Within DFT (LDA), Ti₂In (Cmcm) (-2.25% (001) biaxial strain) is found to have an electronic DOS in a window of about ±0.2 eV centered on the Fermi energy of 1.026 states/eV per atom. Au₂In (Cmcm) (keeping the Li₂In lattice) was studied in DFT (LDA), where its electronic DOS in a window of about ±0.2 eV centered on the Fermi energy equals 0.244 states/eV per atom. Within BEEF-vdW, Hf3VC4 (I4/mmm) (on the lattice of Hf3TaC4) is found to have an electronic DOS in a window of about ±0.2 eV centered on the Fermi energy of 0.392 states/eV per atom. BaIr2O6 (P-31m) was studied in DFT-PBEsol, where its electronic DOS in a window of about ±0.2 eV centered on the Fermi energy equals 0.691 states/eV per atom. CuPdAs (F-43m) was studied in SOGGA, where its electronic DOS in a window of about ±0.2 eV centered on the Fermi energy equals 0.499 states/eV per atom and its Fermi-surface average of vF equals 7.847 10⁵ m/s. Pt3Sn (P63/mmc) (on the lattice of Ni3Sn) was studied in DFT-PBEsol (remark: doubtful), where its electronic DOS in a window of about ±0.2 eV centered on the Fermi energy equals 0.400 states/eV per atom. TaRh2In (Fm-3m) was studied in DFT-r2SCAN, where its electronic DOS in a window of about ±0.2 eV centered on the Fermi energy equals 0.988 states/eV per atom and its Fermi-surface average of vF equals 2.547 10⁵ m/s. BaAs₂ (P2₁/m) was studied in SCAN, where its electronic DOS in a window of about ±0.2 eV centered on the Fermi energy equals 0.191 states/eV per atom. Zr₂VTiSi₄ (Pm) was studied in DFT (LDA), where its electronic DOS in a window of about ±0.2 eV centered on the Fermi energy equals 0.542 states/eV per atom. Within r2SCAN+SOC, BeHgGe₂As₄ (I4̄2m) is found to have an electronic DOS in a window of about ±0.2 eV centered on the Fermi energy of 0.041 states/eV per atom. Within DFT (LDA), In₂GaNSb₂ (P3m1) (+3% (112̄0) biaxial strain) is found to have an electronic DOS in a window of about ±0.2 eV centered on the Fermi energy of 0.252 states/eV per atom, an E_strain of 13.62 meV per atom and a mean in-plane stress σ∥ (positive = tensile) of 2.671 GPa. Within DFT-HSE06, BaPt₂As (I4̄2d) (pressurized to 0.5 GPa) (remark: doubtful) is found to have an electronic DOS in a window of about ±0.2 eV centered on the Fermi energy of 0.207 states/eV per atom. TiIr2Ga (I4/mmm) was studied in r2SCAN+SOC, where its electronic DOS in a window of about ±0.2 eV centered on the Fermi energy equals 0.253 states/eV per atom and its Fermi-surface average of vF equals 7.306 10⁵ m/s. Within rSCAN, Ta₂VRh (P4/mmm) is found to have an electronic DOS in a window of about ±0.2 eV centered on the Fermi energy of 0.818 states/eV per atom and a Fermi-surface average of vF of 3.473 10⁵ m/s. Within SCAN, Sc₂SeS (R3̄m) is found to have an electronic DOS in a window of about ±0.2 eV centered on the Fermi energy of 0.490 states/eV per atom and a Fermi-surface average of vF of 4.209 10⁵ m/s. Within N12, YB2 (C2/m) (on the lattice of YC2) is found to have an electronic DOS in a window of about ±0.2 eV centered on the Fermi energy of 0.343 states/eV per atom. Ti3Sn (Pm-3m) was studied in HISS, where its electronic DOS in a window of about ±0.2 eV centered on the Fermi energy equals 0.811 states/eV per atom and its Fermi-surface average of vF equals 2.886 10⁵ m/s. ZrNiP (P6₃/mmc) was studied in SCAN, where its electronic DOS in a window of about ±0.2 eV centered on the Fermi energy equals 0.497 states/eV per atom. Y₃Au₂Ga (P4/mmm) was studied in DFT-r2SCAN, where its electronic DOS in a window of about ±0.2 eV centered on the Fermi energy equals 0.527 states/eV per atom, its ħω_p (directional average) equals 4.220 eV, its ħω_p,ab equals 4.408 eV, its c-axis unscreened plasma energy equals 3.814 eV, its ⟨ρλ⟩ (orientational average) equals 16.06 10⁻¹⁶ Ω m² and its resistivity–mean free path product in the basal plane equals 15.13 10⁻¹⁶ Ω m². L21 MnCo₂Al was studied in AM05, where its electronic DOS in a window of about ±0.2 eV centered on the Fermi energy equals 0.546 states/eV per atom, its Fermi-surface average of vF equals 1.567 10⁵ m/s, its electron spin polarization in an energy window around EF equals 80.84 % and its largest on-site spin moment equals 2.599 μB. Rh₅Cu (P4/mmm) was studied in MS-PBEl, where its electronic DOS in a window of about ±0.2 eV centered on the Fermi energy equals 1.248 states/eV per atom. Within HSE12s, Ti₄Rh (R3̄m) is found to have an electronic DOS in a window of about ±0.2 eV centered on the Fermi energy of 0.726 states/eV per atom. Mg₃Cu₂Ag₃ (P6̄2m) was studied in LDA (VWN), where its electronic DOS in a window of about ±0.2 eV centered on the Fermi energy equals 0.328 states/eV per atom. Within DFT-PBEsol, CaPtLi₂ (P4/mmm) (keeping the CaPtAu₂ lattice) is found to have an electronic DOS in a window of about ±0.2 eV centered on the Fermi energy of 0.327 states/eV per atom, a ħω_p (directional average) of 4.759 eV, a ħω_p,ab of 4.057 eV, a c-axis unscreened plasma energy of 5.919 eV, a ⟨ρλ⟩ (orientational average) of 15.31 10⁻¹⁶ Ω m² and a resistivity–mean free path product in the basal plane of 22.49 10⁻¹⁶ Ω m².